Simulation summary

compound  symmetry  case  method  remark  result  experiment
SnTe2  -  sheet  AM05  -  density of states within about 0.2 eV of the Fermi level 0.481 states/eV per atom  -
delta-NbN  -  -  r2SCAN  -  density of states within about 0.2 eV of the Fermi level 0.476 states/eV per atom; mean Fermi velocity 8.490 10⁵ m/s  -
CoNiSi  F-43m  -  r2SCAN  -  density of states within about 0.2 eV of the Fermi level 1.161 states/eV per atom; mean Fermi velocity 2.648 10⁵ m/s; spin polarisation near the Fermi level -63.48 %; largest spin moment on one atom 1.670 μB  -
orthorhombic LaHfCoAu  Amm2  -  LAK  -  density of states within about 0.2 eV of the Fermi level 0.735 states/eV per atom; mean Fermi velocity 3.633 10⁵ m/s  -
orthorhombic Mn2FeCo  Pmm2  -  RPBE  doubtful  density of states within about 0.2 eV of the Fermi level 1.149 states/eV per atom; mean Fermi velocity 2.723 10⁵ m/s  -
rhombohedral Zr2Nb3N5  R-3m  P = 4.5 GPa  revPBE  doubtful  density of states within about 0.2 eV of the Fermi level 0.457 states/eV per atom  -
Ti3Pt  Pm-3n  +3% uniaxial strain along [111]  PBE  -  density of states within about 0.2 eV of the Fermi level 1.242 states/eV per atom; energy relative to the unstrained cell 6.057 meV/atom; uniaxial stress, positive in tension 4.310 GPa  -
Pt  Fm-3m  -  r2SCAN  -  density of states within about 0.2 eV of the Fermi level 1.772 states/eV per atom; mean Fermi velocity 4.293 10⁵ m/s; melting point 1532 K  melting point 1755 °C (approximate)
monoclinic MnFeAs2O6  Cm  -  LAK  -  density of states within about 0.2 eV of the Fermi level 0.212 states/eV per atom; spin polarisation near the Fermi level -35.15 %; largest spin moment on one atom 4.115 μB  -
CoPtNi2Si4  Pm  +2% biaxial strain in the (001) plane  r2SCAN+rVV10  -  density of states within about 0.2 eV of the Fermi level 0.275 states/eV per atom  -
MoPtS4  -  2D sheet  PW91  -  density of states within about 0.2 eV of the Fermi level 0.790 states/eV per atom  -
trigonal PdAuSn2  P-3m1  +1% strain applied along the [0001] axis  LAK  -  density of states within about 0.2 eV of the Fermi level 0.341 states/eV per atom; mean Fermi velocity 9.889 10⁵ m/s; energy relative to the unstrained cell 0.713 meV/atom; uniaxial stress, positive in tension 0.951 GPa  -